DFT results

WC predicts that MoRhZr₂ (P4/mmm) (with the lattice vectors of Zr₂MoAg) has a D(E) averaged from about 0.2 eV below to about 0.2 eV above EF of 0.901 states/eV per atom and a mean carrier speed at the Fermi energy of 3.119 10⁵ m/s.
MACE-MPA-0 (machine-learned potential) gives Ba₃Cu₂O₅S₂Sc₂ (I4/mmm) (under uniaxial strain of -2.25% in the [001] direction) a strain energy of 1.872 meV per atom and a tension-positive uniaxial stress of -1.559 GPa.
DFT-PBEsol predicts that half-Heusler AsHfRh (F4̄3m) has a V/N of 18 Å3/atom.
DFT (r2SCAN) gives Al₂O₅Si (Cmcm) a formation energy from the elements of -3.1 eV atom⁻¹. As measured, Al2O5Si (sillimanite, Pnma) has a formation enthalpy of -2587.8 kJ/mol (298 K).
HSEsol+SOC gives In₂Mg₃ (P3̄m1) (remark: doubtful) a D(E) averaged from about 0.2 eV below to about 0.2 eV above EF of 0.347 states/eV per atom.
optB88-vdW predicts that Al₄Ti₂Zr (I4/mmm) has a D(E) averaged from about 0.2 eV below to about 0.2 eV above EF of 0.793 states/eV per atom.
DFT (r2SCAN) gives MgZn2S3 (P3m1) a V/N of 21 Å3/atom.
DD-r2SCANH gives BeTe₄Zn₃ (P4̄3m) a calculated band-gap energy of 2.9 eV.
DFT (r2SCAN) gives CaZrTi2O7 (C2) (remark: without LO-TO splitting) a highest-frequency Γ mode without LO–TO splitting of 862 cm-1.
DFT-PBEsol gives Cd₂Ni₃W (P4/mmm) a stiffness matrix element C33 of 211.8 GPa, a stiffness matrix element C44 of 94.16 GPa, a VRH Poisson's ratio of 0.321, a polycrystalline longitudinal elastic wave velocity vl of 4.740 km/s, a transverse acoustic velocity vT in polycrystalline form of 2.432 km/s and a ΘD (elastic) of 337.6 K.
RPA@r2SCAN predicts that AsCsLiNa (R3m) has a formation energy from the elements of -0.6 eV atom⁻¹.
rVV10 predicts that SnGe5P6 (Cm) (at 6 GPa) has a V/N of 21 Å3/atom.